Computed values

the gas-phase dissociation CCl2I⁺ → CClI⁺ + Cl by ωB97M-V//ωB97X-D3(BJ) (remark: not checked against measurements) => energy change on dissociation at 0 K 3.84 eV